DFT results

We ran rev-vdW-DF2 on a parallel bilayer of H-MoTe2 in AbA AbA stacking (compressive normal stress of 2 GPa across the layers, letters run bottom to top, capital letters denote anions) (remark: not checked against measurements; sensitive to the choice of valence shells) and found that its energy (enthalpy) relative to AbA BcB stacking is 186.54 meV per unit cell and its interlayer spacing between the facing atomic planes is 3.885 Å.